| compound | space group | method | electron band mass [m_0] |
|---|---|---|---|
| C17H15IO2S | P-1 | r2SCAN+rVV10 | 7.30 |